- orthorhombic InAgS₂: DFT-r2SCAN lattice thermal conductivity along the most conductive direction at room temperature (BTE, r2SCAN) 0.96 W/(m·K)
- BiPrSe₂ (R3̄m, no. 166): r2SCAN+rVV10 (remark: 4f moments left out) net magnetization 0.00 μB/atom
- thortveitite-type In₂Si₂O₇: r2SCANh low-frequency dielectric constant 8.5
- W₂GaNaO₈ (C2/c, no. 15), temperature: 300: r2SCAN+U r²SCAN+U Boltzmann transport lattice thermal conductivity κ_lat along [001] at room temperature 7.37 W/(m·K)
- In₂SrP₂ (P6₃/mmc, no. 194): r2SCAN+rVV10 G 38 GPa, Young's modulus of elasticity 94 GPa
- CaCuAs (Pnma), (100) surface: DFT-r2SCAN specific surface energy 0.93 J/m^2
- Hf₃Ge₂ (P4/mbm, no. 127): DFT-r2SCAN mass density 12.06 g/cm³, decomposition energy ΔEd (compound minus competing phases) -13 meV atom⁻¹, cohesive energy 6.13 eV per atom, D(EF) 0.61 per eV per atom
- InCu₂Pa (Fm3̄m, no. 225): anisotropic Eliashberg theory in r2SCAN anisotropic Migdal–Eliashberg critical temperature Tc calculated with r²SCAN 0.0 K
- ScSbTe₃ (Pnma, no. 62): r2SCAN+D4 with independent particles and HSE06's gap spread in the absorption edge across light polarizations 0.11 eV, photovoltaic efficiency limit for an absorber thickness of 500 nm 28.9 %, electronic contribution to the relative permittivity at the independent-particle level 12.66, absorption coefficient at 589 nm 24.28 per μm
- InGa7As8 (F-43m), temperature: 600, bands: hse06, carriers: holes, doping: 19: AMSET without the carriers' screening of phonons (r2SCAN's bands fitted to HSE06's, without spin-orbit coupling) Fröhlich scattering fraction for holes in the impurity-free crystal at 600 K 80 %, Fröhlich scattering rate for holes in the pristine material at 600 K 34.5 per ps, thermoelectric power from AMSET for 10¹⁹ holes/cm³ at 600 K 433 μV K⁻¹
- NpNd₆O₁₂ (R3̄, no. 148): DFT-r2SCAN (remark: 4f moments left out; the magnetic order is undecided) net magnetization 0.05 μB/atom
- LiSnTe2 (C2/c): DFT-r2SCAN ΔEf -0.56 eV per atom